DFT results

r2SCAN+rVV10 run on bare Ru(0001) slab, reaction RuO4 → RuO3* + O* at a full inhibitor layer of octylphosphonic acid (bound by OctPO3H2 → PC8H18O3* + ½ H2; 5.7 per nm²), less one molecule per cell,, 1.57 nm² cell (remark: not checked against measurements; a structure isn't fully relaxed; from a constrained structure, not a true saddle; other bonds change too; the reference layer relaxed to a lower form; the top may be a constrained point on the way into the layer) finished: transition-state energy (relative to the separated reactants) = -1.07 eV, shift of the transition-state energy by the inhibitor (inhibited less uninhibited surface, each at its best site) = 4.19 eV
optB88-vdW//r2SCAN+rVV10 run on bare Cu(111) slab, reaction [C6H5N]H* + AlEt3 → [C6H5N]AlEt2* + C2H6 (AlEt3 = triethylaluminium) at a full inhibitor layer of aniline (bound by aniline → C6H6N* + ½ H2; 5.4 per nm²), 1.48 nm² cell (remark: not checked against measurements; a lower path may exist; from a constrained structure, not a true saddle) finished: transition-state energy (relative to the separated reactants) = 5.00 eV, activation barrier (from the adsorbed state) = 5.71 eV